DFT results

DFT-r2SCAN run on a regular Si-Si bond with added N near the interface of SiO2 on Si0.5Ge0.5(001) strained to Si, 1.6 Å into the Si0.5Ge0.5 from interface 1 (remark: one site in one model; a metastable level in HSE06; its rebonding leaves an atom further out short of a bond; the same calculation in HSE06 missed its lab check) finished: (0/-1) charge transition level above the VBM of Si0.5Ge0.5 = 0.03 eV